Computed values

compound, symmetry, theory, "ħω_p (intraband, unscreened) [eV]", unscreened plasma energy (minimum over polarisation directions) [eV], lowest plasmon energy ħω_pl [eV], −ε1/ε2 at 633 nm, solar absorptance αs (opaque) [%], visible transmittance T_vis at a film thickness of 10 nm [%]
CaSc2MgZn4, R-3m, r2SCAN meta-GGA, 4.61, 4.48, 12.32, 0.07, 40, 29